When triclinic C$_{24}$H$_{16}$Cl$_2$CuN$_2$O$_4$ in P-1, no. 2 is calculated with r2SCAN+rVV10, the pressure derivative of the band gap is -81.1 meV/GPa, the calculated volumetric deformation potential of the energy gap is 0.99 eV, the calculated hydrostatic deformation potential of the lowest direct gap (dE/d ln V) is 1.07 eV and the bulk modulus is 12.3 GPa.